| compound | space group | case | functional | remark | result |
|---|---|---|---|---|---|
| clean Si-Co-Si trilayer-terminated CoSi2(111) | - | C atom (bonded to H and 2 C; one of 2 alike) of intact adsorbed thiophene, coverage 0.91 per nm² | PBEsol ΔSCF on r²SCAN+rVV10 geometries | its lab check passed, but had no case like this | C 1s core-electron binding energy (CEBE) from EF on a scale anchored to one measured line 284.32 eV |
| monoclinic hafnia | P21/c | N on the O site (N_O), on the O site with 3 Hf neighbours at a mean 2.08 Å, net spin 0 μB at charge +3 and 1 μB at charge +2, in a metastable form at charge +3 | r2SCAN | one charge is never the lowest (negative U); a lower electronic state was found; one charge would lose its carrier to a band; such values missed their lab check | 1D effective phonon energy ħΩ, charge +3, +3/+2 CCD 29 meV; ΔE_rel at q = +2, initial geometry q = +3 1.17 eV; SHR in charge state +2, from the geometry of charge state +3 30; 1D effective phonon energy ħΩ, charge +2, +3/+2 CCD 33 meV; 0 K emission peak width (FWHM) for capture of a CBM electron by the +3 charge state 0.56 eV |
| aqueous cleavage of the Si-B bond of SiH2(OH)-BH3⁻ (a cluster model of boron-doped silicon) by HF2⁻ | - | 3 further explicit waters, etchant at 1 mol/L, direct path with no adduct | ωB97M-V/SMD//B3LYP-D4 | this method missed its lab check; continuum solvation is poor at so high a charge | overall free-energy barrier ΔG‡ (25 °C, largest climb from the reactants or any earlier minimum) 117.1 kJ mol⁻¹; log₁₀(k_TST/s⁻¹) per bond (25 °C, [etchant] = 1 M) -7.7; log k2 (Eyring, per bond, k2 in M⁻¹ s⁻¹, 25 °C, infinite dilution) -7.7 |
| the gas-phase reaction CoF2 → CoF + F | - | - | a collision-limit estimate on PBE0-D3(BJ) with Lindemann falloff | not checked against measurements | log10 of an upper bound on the rate constant in s⁻¹ at 300 °C, in 100 Pa of N2 -35.9 |